(01-12)-oriented skutterudite Rh2Ge3Se3 surface, top layer half a plane of Rh4Ge2Se2, then 2 Se by r2SCAN meta-GGA => Δz of surface Ge (positive away from the slab center) -1.00 Å, Δz of surface Se (positive away from the slab center) -0.12 Å
(001)-oriented Zr8O3N surface in C2/m, #12, top layer half a plane of O, then 2 Zr by r2SCAN meta-GGA => Δz of surface O (positive away from the slab center) -0.25 Å
(100)-oriented Al(OH)2Br·2H2O surface in C2/c, #15, top layer half a plane of H, then half a plane of H and O by r2SCAN+rVV10 => Δz of surface H (positive away from the slab center) -0.03 Å
Rb2CuBr2Cl2 in Cmce, (110) surface, ending in Cl over Br by r2SCAN+rVV10 => Δz of surface Cl (positive away from the slab center) -0.07 Å
(100)-oriented Sn2MgO3 surface in Pnma, #62, top layer O, then O and Sn by r2SCAN meta-GGA => Δz of surface O (positive away from the slab center) -0.26 Å
(0001)-oriented CuNiSb2 surface in P-3m1, #164, top layer half a plane of Cu, then Sb by r2SCAN meta-GGA => Δz of surface Cu (positive away from the slab center) -0.29 Å
(110)-oriented Ti5Te4 surface in I4/m, #87, top layer Te, then Ti by r2SCAN meta-GGA => Δz of surface Te (positive away from the slab center) 0.03 Å
(100)-oriented AgCsF3 surface in I4/mcm, #140, top layer F, then CsAgF by r2SCAN meta-GGA => Δz of surface F (positive away from the slab center) -0.20 Å
Ce3BeCrS7 in P63, (11-20) surface, ending in Ce over CeS2, 2 S, Ce and 2 S by r2SCAN meta-GGA => Δz of surface Ce (positive away from the slab center) -0.44 Å
(010)-oriented WTaO4 surface in Cmmm, #65, top layer O, then TaWO2 by r2SCAN+U => Δz of surface O (positive away from the slab center) -0.02 Å
(110)-oriented Pt2Nb surface in Immm, #71, top layer Pt2Nb, then Pt2Nb by r2SCAN meta-GGA => Δz of surface Nb (positive away from the slab center) 0.00 Å, Δz of surface Pt (positive away from the slab center) 0.01 Å
(10-2)-oriented ScBiSe3 surface in P21/m, #11, top layer Se, then BiSe, Sc and Se by r2SCAN+rVV10 => Δz of surface Se (positive away from the slab center) 0.27 Å